Crystal; Space group; measured; Method; Remark; Result
Mg8V5O16; P-1; -; DFT-r2SCAN; -; "highest magnetic moment on any atom 1.58 μ_B; saturation magnetic polarisation Js 0.00 T; FM stabilisation energy against the most favourable competing order -9 meV per magnetic atom"
orthorhombic GdPd; Cmcm; saturation magnetisation = 2.02 T (CrB type, polycrystal, 3.95 K, vibrating sample magnetometer); DFT-r2SCAN; the magnetic order is undecided; "highest magnetic moment on any atom 7.13 μ_B; saturation magnetic polarisation Js 1.89 T; magnitude of the spin polarisation P at the Fermi energy 2 %; FM stabilisation energy against the most favourable competing order 2 meV per magnetic atom"
monoclinic La2Th2Ir6O19; C2; -; DFT-r2SCAN; the magnetic order is undecided; "highest magnetic moment on any atom 0.51 μ_B; saturation magnetic polarisation Js 0.19 T; magnitude of the spin polarisation P at the Fermi energy 100 %; FM stabilisation energy against the most favourable competing order 6 meV per magnetic atom"
FeGa7Al24N32; Cm; -; DFT-r2SCAN; the magnetic order is undecided; "highest magnetic moment on any atom 3.60 μ_B; saturation magnetic polarisation Js 0.09 T; FM stabilisation energy against the most favourable competing order 0.0 meV per magnetic atom"
monoclinic NaSr7Ag8(AsO4)8; Cm; -; DFT-HSE06; the magnetic order is undecided; "highest magnetic moment on any atom 0.45 μ_B; saturation magnetic polarisation Js 0.01 T"
rhombohedral Li2ReBr6; R-3; -; r2SCAN+rVV10; -; "highest magnetic moment on any atom 1.98 μ_B; saturation magnetic polarisation Js 0.00 T; FM stabilisation energy against the most favourable competing order -10 meV per magnetic atom"
hexagonal Y2In; P63/mmc; -; DFT-r2SCAN; -; "highest magnetic moment on any atom 0.35 μ_B; saturation magnetic polarisation Js 0.12 T; magnitude of the spin polarisation P at the Fermi energy 77 %; FM stabilisation energy against the most favourable competing order 10 meV per magnetic atom"
rutile palladium dioxide; -; -; DFT-r2SCAN; the magnetic order is undecided; "highest magnetic moment on any atom 0.05 μ_B; saturation magnetic polarisation Js 0.05 T; magnitude of the spin polarisation P at the Fermi energy 29 %; FM stabilisation energy against the most favourable competing order 0.0 meV per magnetic atom"
rhombohedral ZrNb2Fe9; R-3m; -; DFT-r2SCAN; -; "highest magnetic moment on any atom 2.63 μ_B; saturation magnetic polarisation Js 1.32 T; magnitude of the spin polarisation P at the Fermi energy 18 %; FM stabilisation energy against the most favourable competing order 23 meV per magnetic atom"
triclinic Mn16TiSi15O48; P1; -; PBE0; the magnetic order is undecided; "highest magnetic moment on any atom 4.25 μ_B; saturation magnetic polarisation Js 0.00 T; FM stabilisation energy against the most favourable competing order -23 meV per magnetic atom"
triclinic ZnFe2V3O11; P-1; -; r2SCAN+U; -; "highest magnetic moment on any atom 3.86 μ_B; saturation magnetic polarisation Js 0.00 T; FM stabilisation energy against the most favourable competing order -6 meV per magnetic atom"
tetragonal VIr2; I41/amd; -; DFT-r2SCAN; -; "highest magnetic moment on any atom 0.55 μ_B; saturation magnetic polarisation Js 0.12 T; magnitude of the spin polarisation P at the Fermi energy 44 %; FM stabilisation energy against the most favourable competing order 10 meV per magnetic atom"
C14 WFe2; -; -; DFT-r2SCAN; -; "highest magnetic moment on any atom 2.66 μ_B; saturation magnetic polarisation Js 1.56 T; magnitude of the spin polarisation P at the Fermi energy 10 %; FM stabilisation energy against the most favourable competing order 43 meV per magnetic atom"
tetragonal Fe6CoGe; I4/mmm; -; DFT-r2SCAN; -; "highest magnetic moment on any atom 2.81 μ_B; saturation magnetic polarisation Js 2.19 T; magnitude of the spin polarisation P at the Fermi energy 32 %; FM stabilisation energy against the most favourable competing order 166 meV per magnetic atom"
orthorhombic NiAu(CN)4; Cmcm; -; r2SCAN+rVV10; -; "highest magnetic moment on any atom 0.53 μ_B; saturation magnetic polarisation Js 0.00 T; FM stabilisation energy against the most favourable competing order -5 meV per magnetic atom"
MgTi3Co4; R-3m; -; DFT-r2SCAN; -; "highest magnetic moment on any atom 1.20 μ_B; saturation magnetic polarisation Js 0.22 T; magnitude of the spin polarisation P at the Fermi energy 88 %; FM stabilisation energy against the most favourable competing order 39 meV per magnetic atom"
Ge15TcTe8Se8; P1; -; DFT-r2SCAN; -; "highest magnetic moment on any atom 3.27 μ_B; saturation magnetic polarisation Js 0.00 T; FM stabilisation energy against the most favourable competing order -21 meV per magnetic atom"
monoclinic NiAl31Bi16P16; C2; -; r2SCAN+rVV10; the magnetic order is undecided; "highest magnetic moment on any atom 0.87 μ_B; saturation magnetic polarisation Js 0.01 T; FM stabilisation energy against the most favourable competing order 0.0 meV per magnetic atom"
monoclinic Ce2Si2O7 (cerium disilicate); P21/c; -; DFT-r2SCAN; the magnetic order is undecided; "highest magnetic moment on any atom 0.95 μ_B; saturation magnetic polarisation Js 0.15 T; FM stabilisation energy against the most favourable competing order 0.0 meV per magnetic atom"
CaTa11N12; R32; -; DFT-r2SCAN; the magnetic order is undecided; "highest magnetic moment on any atom 0.13 μ_B; saturation magnetic polarisation Js 0.12 T; magnitude of the spin polarisation P at the Fermi energy 51 %"
Gd8Al7SiO24; P-1; -; DFT-r2SCAN; the magnetic order is undecided; "highest magnetic moment on any atom 6.75 μ_B; saturation magnetic polarisation Js 0.00 T; magnitude of the spin polarisation P at the Fermi energy 1 %; FM stabilisation energy against the most favourable competing order -1 meV per magnetic atom"
ZrMoO4; P2/c; -; r2SCAN+U+rVV10; the magnetic order is undecided; "highest magnetic moment on any atom 1.11 μ_B; saturation magnetic polarisation Js 0.32 T; FM stabilisation energy against the most favourable competing order 0.0 meV per magnetic atom"
SrMg24Zn3Ni4O32; I4/mmm; -; r2SCAN+U; -; "highest magnetic moment on any atom 1.64 μ_B; saturation magnetic polarisation Js 0.00 T; FM stabilisation energy against the most favourable competing order -94 meV per magnetic atom"
GdCu9In2; P4/mbm; -; DFT-r2SCAN; -; "highest magnetic moment on any atom 7.11 μ_B; saturation magnetic polarisation Js 0.50 T; magnitude of the spin polarisation P at the Fermi energy 3 %; FM stabilisation energy against the most favourable competing order 4 meV per magnetic atom"
rhombohedral CaZn7Ni8O16; R-3m; -; r2SCAN+U; -; "highest magnetic moment on any atom 1.68 μ_B; saturation magnetic polarisation Js 0.00 T; FM stabilisation energy against the most favourable competing order -6 meV per magnetic atom"
orthorhombic TcPt2; Immm; -; DFT-r2SCAN; the magnetic order is undecided; "highest magnetic moment on any atom 0.43 μ_B; saturation magnetic polarisation Js 0.00 T; magnitude of the spin polarisation P at the Fermi energy 0.00 %; FM stabilisation energy against the most favourable competing order -3 meV per magnetic atom"
Rb2RuO4; Pnma; -; DFT-r2SCAN; -; "highest magnetic moment on any atom 0.79 μ_B; saturation magnetic polarisation Js 0.00 T; FM stabilisation energy against the most favourable competing order -4 meV per magnetic atom"
Ga15Mo8AsO48; Fmm2; -; r2SCANh; the magnetic order is undecided; "highest magnetic moment on any atom 0.51 μ_B; saturation magnetic polarisation Js 0.00 T"
rhombohedral Ni16Sn15WO48; R3; -; r2SCAN+U; -; "highest magnetic moment on any atom 1.71 μ_B; saturation magnetic polarisation Js 0.00 T"
rhombohedral MnNi4Zn3; R-3m; -; DFT-r2SCAN; -; "highest magnetic moment on any atom 3.66 μ_B; saturation magnetic polarisation Js 0.67 T; magnitude of the spin polarisation P at the Fermi energy 22 %; FM stabilisation energy against the most favourable competing order 28 meV per magnetic atom"
cubic NiCr2Se4; Fd-3m; -; DFT-r2SCAN; -; "highest magnetic moment on any atom 2.86 μ_B; saturation magnetic polarisation Js 0.36 T; magnitude of the spin polarisation P at the Fermi energy 79 %"
trigonal Hf2NbMn8Al; P3m1; -; DFT-r2SCAN; -; "highest magnetic moment on any atom 3.03 μ_B; saturation magnetic polarisation Js 0.00 T; magnitude of the spin polarisation P at the Fermi energy 0.00 %"